{"formula": "3-atom Pt cluster on hydroxylated monoclinic HfO2(-111), with 2.3 terminal OH and 2.3 bridging OH per nm²", "case": "lowest form found, unreacted with the surface", "xc": "rev-vdW-DF2", "remark": "the same calculation in r2SCAN+rVV10 missed its lab check; the program warned about an electronic state", "average energy per atom needed to remove all atoms of the cluster from the surface to vacuum as free atoms [eV]": 3.96}
{"formula": "a 3-atom Mn cluster on α-cristobalite SiO2(101) with 2.4 OSiMe3 and 2.4 OH per nm²", "case": "lowest form found, unreacted with the surface", "xc": "PBEsol", "remark": "the same calculation in r2SCAN+rVV10 missed its lab check; may include a change of the surface itself; an atom lies within the surface; rests on an intact structure that is metastable against reacting with the surface; its magnetic state differs between methods", "average energy per atom needed to remove all atoms of the cluster from the surface to vacuum as free atoms [eV]": 1.22}
{"formula": "Pt_6/β-Si3N4(10-10) with surface NH2 and NH densities of 4.5 and 4.5 nm⁻², respectively", "case": "lowest form found, unreacted with the surface", "xc": "HSE06+D3(BJ)//r2SCAN+rVV10", "remark": "the same calculation in r2SCAN+rVV10 missed its lab check; a lower flat form between the capping groups may have been missed; rests on an intact structure that is metastable against reacting with the surface; the flat form isn't level", "average energy per atom needed to remove all atoms of the cluster from the surface to vacuum as free atoms [eV]": 3.97, "energy required to break up into separate 4- and 2-atom clusters on the surface [eV]": 2.76}
{"formula": "2-atom Mn nucleus on H-terminated Si(111) (1 H per top Si)", "case": "lowest form found, including any reaction with the surface", "xc": "rev-vdW-DF2", "remark": "the same calculation in r2SCAN+rVV10 missed its lab check; it reacts with the surface, and a lower structure may well be missing; its magnetic state differs between methods", "average energy per atom needed to remove all atoms of the cluster from the surface to vacuum as free atoms [eV]": 1.71}
{"formula": "adsorbed manganese cluster of 5 atoms on single-layer MoTe2", "case": "lowest form found, unreacted with the surface", "xc": "PBEsol", "remark": "the same calculation in r2SCAN+rVV10 missed its lab check; rests on an intact structure that is metastable against reacting with the surface; a cluster changed between flat and heaped in this method; its magnetic state differs between methods; the flat form isn't level", "average energy per atom needed to remove all atoms of the cluster from the surface to vacuum as free atoms [eV]": 2.30}
{"formula": "6-atom In cluster on the clean TiSi2 (C54) (001) surface", "case": "lowest form found, unreacted with the surface", "xc": "PBEsol", "remark": "the same calculation in r2SCAN+rVV10 missed its lab check; the thin slab distorts; the surface is metastable, as it has a lower form", "average energy per atom needed to remove all atoms of the cluster from the surface to vacuum as free atoms [eV]": 2.94}